When ScLi₃Cl₆ (P6₃/mcm, #193) is calculated with derived from HSE06, and from the study of self-trapping (r2SCAN+rVV10, with the carrier's self-interaction removed), with any spin-orbit correction, the computed band gap, with any spin-orbit shift, less the depth of the self-trapped hole's level is 2.24 eV.
We ran DFT-HSE06 on AlSc₃O₆ (R3̄, #148) and found that its computed least direct gap is 6.34 eV.
We ran DFT-r2SCAN on the (110) face of AlY₂Si₂ (Immm, #71) and found that its work function is 3.83 eV.
When the (011̄5) face of CdAgBr₃ (R3̄, #148) is calculated with DFT-r2SCAN (remark: perhaps lowered by a distortion), the surface energy is 0.11 J/m².